Compound, Case, Theory, Remark, Result
β-Si3N4(10-10) with 4.5 NH2 and 4.5 NH per nm², "etch step (*N)2SiF2 + HF(g) + HF(g) → (*N)SiF3 + *NH + HF(g) (HF breaking the Si-N back bond, with a second HF as the proton's relay; once the site has reacted with 1 HF), 1.32 nm² cell", HSE06-D3(BJ)//r2SCAN+rVV10, r2SCAN+rVV10 missed its lab check on barriers; a higher saddle may lie on the way; a proton is already shared or passed in the adsorbed state, barrier height ΔE‡ above the adsorbed pre-reaction complex 2.20 eV
Ge(111) covered by 1 ML Br (one per top Ge atom), "etch step (*Ge)3GeBr + H2O(g) → (*Ge)2GeBr(OH) + *GeH (H2O breaking the Ge-Ge back bond), surface area of 1.25 nm² per cell", rev-vdW-DF2//r2SCAN+rVV10, r2SCAN+rVV10 missed its lab check on barriers, "barrier height measured from the adsorbed state 2.55 eV; transition-state energy vs. reactants at infinite separation 2.43 eV; reverse activation barrier, E_a,rev 1.09 eV; overall activation energy, taken as the largest climb from any state to a later one 2.55 eV"
"SiO₂(101) (α-cristobalite, 4.9 single silanols/nm²)", "reaction O-AlMe2* + AcOH → O-AlMe(OAc)* + CH4 (co-reactant's ligand exchange; following O-H* + AlMe3 → O-AlMe2* + CH4; the grafted Al is bonded to one O and one OH of the surface), in-plane supercell area of 1.63 nm²", HSE06-D3(BJ)//r2SCAN+rVV10 with a ωB97M-V cluster correction, r2SCAN+rVV10 missed its lab check on barriers, intrinsic activation energy (adsorbed state to transition state) 0.48 eV; relative energy of the TS (separated reactants = 0) -0.49 eV; ΔE‡_rev (adsorbed products → TS) 1.72 eV
Si(100)-(2×1):H with one H per dimer atom, "etch step (*Si)2(*SiH)SiH → the surface without it + SiH2(g) (SiH2 leaving, with its neighbour's H), simulation cell of 1.18 nm²", rev-vdW-DF2//r2SCAN+rVV10, r2SCAN+rVV10 missed its lab check on barriers; for the first to leave a perfect terrace; the products lie above the transition state; the saddle covers only part of the step, "energy barrier 2.56 eV; max(E_later − E_earlier) over all pairs of states on the reaction pathway, desorption included 6.13 eV"